## Si, pair made of O in an interstitial position and N on a lattice site, N↑ − N↓ equivalent to 1 μB at q = 0 and 0 μB at q = -1
HSE06 + one-dimensional multiphonon theory results
remark: such values missed their lab check badly, and real capture can be far faster
electron-capture cross section of the 0 charge state at 300 K, direct multiphonon process: 3.2e-14 cm²
electron-capture cross section of the 0 charge state at 150 K, direct multiphonon process: 5.8e-14 cm²
electron-capture cross section of the 0 charge state at 450 K, direct multiphonon process: 2.2e-14 cm²
electron trapping coefficient at 300 K via direct multiphonon emission, trap charge state 0 prior to capture: 6.7e-07 cm³/s
Eσ for electron capture near 300 K, initial charge state q = 0: -0.02 eV

## TiSi₂ (#70), free-standing (111) slab, 3.1 nm thick,, a < b < c, 50 atomic layers thick, both surfaces Si-terminated, cut 0.28 Å above the next Si plane, T = 300 K, transport along [11̄0]
RPBE on rescaled r2SCAN geometries results
remark: not checked against measurements; partly reconstructed from the ideal cut
width-normalised ballistic conductance for a chemical potential shift of -0.2 eV: 21.0 G₀/nm
width-normalised ballistic conductance for a chemical potential shift of -0.1 eV: 19.9 G₀/nm
width-normalised ballistic conductance for a chemical potential shift of +0.1 eV: 16.2 G₀/nm
width-normalised ballistic conductance for a chemical potential shift of +0.2 eV: 13.7 G₀/nm

## polar orthorhombic (Pca21) ZrO2 with Y on 12.5% of the cation sites and compensating vacancies on 3.12% of the O sites, clamped to the polar phase's (001) plane at -2% biaxial strain, in its own lowest orientation, one quasi-random Zr28Y4O62 cell
DFT (LDA) results
remark: not checked against measurements
shortest lattice parameter of the pseudocubic cell: 4.955 Å
median of the three pseudocubic lattice parameters: 5.115 Å
longest pseudocubic axis: 5.264 Å

## fluorinated (1̄11) facet of m-HfO₂ (θ_F = 18.3 nm⁻²), N atom (bonded to 2 C and Si, and to Hf of the surface; one of 2 alike) of intact adsorbed SiH(NMe2)3, coverage 0.76 × 10¹⁴ cm⁻²
r2SCAN on r2SCAN+rVV10 geometries results
remark: the surface is metastable, as it has a lower form; a bond of the surface opens
Bader charge on N in the ground state: -1.52 e
QTAIM charge of N in the presence of the core hole, including the hole's charge: -1.32 e
change in adsorbate Bader electron population from the ground state to the core-hole state (overestimates electron transfer): 0.13
max–min spread in initial-state N 1s chemical shifts among like atoms: 0.30 eV

## ferroelectric Pca2_1 ZrO₂(001) film sandwiched between W(110) electrodes under short-circuit conditions, 8 cation planes thick, bcc W strained to fit the film, abrupt single-domain model, polarization counted from cubic fluorite, with 1/2 N added for each outermost cation at its top interface, polarized toward the top interface
r2SCAN+rVV10 results
remark: not checked against measurements
top-contact Schottky barrier for electrons minus that of the stoichiometric contact: -0.46 eV

## rock salt Al0.67Sc0.33N with As on 8.33% of the anion sites, zero stress, one Al₃₂Sc₁₆N₄₄As₄ special quasirandom structure (SQS)
DFT-r2SCAN results
remark: the same calculation in r2SCAN+rVV10 missed its lab check
relative energy (wurtzite phase = 0): 281.2 meV per formula unit

## the second transition state in the aqueous cleavage of the Si-O bond of SiH(CH3)2-OSiH3 (a cluster model of a silylated oxide or low-k film) by HF2⁻, 3 further explicit waters, etchant at 1 mol/L, associative path; at this point: Si-O breaks and H transfer
ωB97M-V/SMD//B3LYP-D4 results
Si-O Wiberg bond order (bond to the leaving group): 0.19
central Si atomic charge (IAO): 1.40 e
q_IAO(leaving O): -0.97 e

## gas-phase formation of SiCl₂I₂ and H₂ from SiHClI₂ and HCl by protonolysis
transition-state theory with Eckart tunneling on ωB97M-V//ωB97X-D3(BJ) results
remark: this method missed its lab check on rates
log10 k at 100 °C (high-pressure limit, k in cm³ molecule⁻¹ s⁻¹): -38.0
log10 k at 200 °C (high-pressure limit, k in cm³ molecule⁻¹ s⁻¹): -32.8
log10 k at 300 °C (high-pressure limit, k in cm³ molecule⁻¹ s⁻¹): -29.4
log10 k at 400 °C (high-pressure limit, k in cm³ molecule⁻¹ s⁻¹): -27.0

## bilayer of H-MoSTe (S-Mo-Te from the bottom) in AbA CbC stacking, stacking listed bottom to top, anions in uppercase
optB86b-vdW results
remark: not checked against measurements; rough, as the gap is nearly or fully closed
change in electrostatic potential from the bottom vacuum to the top vacuum: 2539.9 mV
rigid-layer shear mode frequency: 12.8 cm⁻¹
rigid-layer breathing mode frequency: 27.5 cm⁻¹

## *H₂O₂ → *OOH + *H on N(CH₃)₂*-precovered Mo(110), 4.5 N(CH₃)₂* nm⁻², simulation cell of 1.12 nm² in the surface plane
optB88-vdW//rev-vdW-DF2 results
remark: not checked against measurements
reaction energy with each species adsorbed separately: -0.23 eV

## zircon-type HfSiO₄, substitutional Co on the Hf site, charge -3, spin 1, about C2v symmetry, nucleus: Co with 6 O at 2.15 to 2.28 Å, part of the defect and with the most spin
DFT-HSE06 results
remark: not checked against measurements
cobalt-59 electric quadrupole coupling constant eQV_zz/h: -42.8 MHz
EFG asymmetry parameter η: 0.43

## HfO₂/SiO₂ on strained Si₀.₇₅Ge₀.₂₅(001) lattice-matched in plane to Si, added Cl atom (bonded to 1 Si at 2.06 Å; 1.4 Å into the amorphous SiO2 from the Si0.75Ge0.25/SiO2 interface at the channel's lower face) at a Si dangling bond (backed by two Ge and one O) with added Cl (charge 0; 0.5 Å into the amorphous SiO2 from the Si0.75Ge0.25/SiO2 interface at the channel's lower face) in a stack
r2SCAN ΔSCF on HSE06 geometries results
remark: atoms' shifts narrowly missed their lab check; one small model of the interface; the alloy is an ordered stand-in
chlorine 2p3/2 core-electron binding energy (ref. Si₀.₇₅Ge₀.₂₅ VBM, single-line experimental calibration): 199.30 eV

## amorphous phase of In-Ga-Zn-O with 3:2:1 cation stoichiometry, O atom (bonded to 1 In, 1 Ga and 2 Zn at 1.90 to 2.18 Å), sample 7, generated by quenching, no defect introduced
DFT-r2SCAN results
remark: such values missed their lab check; a learned potential made the glass
¹⁷O QCC (C_Q): 1.58 MHz
EFG asymmetry parameter η: 0.69

## amorphous In-Zn oxide (In:Zn = 1:5), In atom (bonded to 6 O; 3.75 Å from the defect) at an O vacancy holding one H (charge -1; as H on metal; the missing O was bonded to 1 In and 3 Zn; nearest metals Zn at 1.7 Å, Zn at 1.9 Å, In at 2.1 Å, Zn at 2.6 Å and Zn at 2.9 Å)
LAK on r2SCAN geometries results
remark: such values missed their lab check, which had only other elements; a learned potential made the glass; it may ionize in a larger cell; metals trap two of the electrons, and in HSE06 such forms are almost never as stable as charge +1
¹¹⁵In nuclear quadrupole coupling constant (C_Q): -179 MHz

## adsorbed Al(CH₃)₂Cl on NiAl(110) (mixed Al/Ni termination, Cl precoverage 7.5 nm⁻²), simulation cell of 0.94 nm² in the surface plane
rev-vdW-DF2 results
remark: the layer rearranges into a higher form than its reference, and a lower one may exist; an adsorbed state may be short-lived
nearest-neighbour Al_ads–Ni_surf distance: 2.72 Å
nearest-neighbour Cl_ads–Al_surf distance: 2.33 Å
Al–C bond length in the adsorbate: 1.98 Å
Al–Cl bond length in the adsorbate: 2.38 Å

## Sc,Cl-codoped polar orthorhombic ZrO₂ (Pca2₁) with Sc on 3.12% of cation sites and Cl on 1.56% of anion sites, zero stress, one Zr₃₁ScO₆₃Cl special quasirandom structure (SQS)
r2SCAN+rVV10 results
average polar anion displacement relative to the fluorite structure: 0.296 Å